Simulation summary

MoCrMgO4 (space group P-4m2)
functional: r²SCAN+U
lowest Γ-point optical phonon frequency across both magnetic orders: 115 1/cm
Γ-point spin-phonon shift: 52 1/cm

CrMnLiO4 (space group Imma)
functional: r²SCAN+U
lowest Γ-point optical phonon frequency across both magnetic orders: 197 1/cm
Γ-point spin-phonon shift: 39 1/cm

inverse trirutile WCr2O6
functional: r²SCAN+U
lowest Γ-point optical phonon frequency across both magnetic orders: 94 1/cm
Γ-point spin-phonon shift: 16 1/cm

K2NiF4 (space group I4/mmm)
functional: r²SCAN+U
lowest Γ-point optical phonon frequency across both magnetic orders: 111 1/cm
Γ-point spin-phonon shift: 10 1/cm

Co2SrRbO4 (space group I-4)
functional: r²SCAN+U
lowest Γ-point optical phonon frequency across both magnetic orders: 93 1/cm
Γ-point spin-phonon shift: 206 1/cm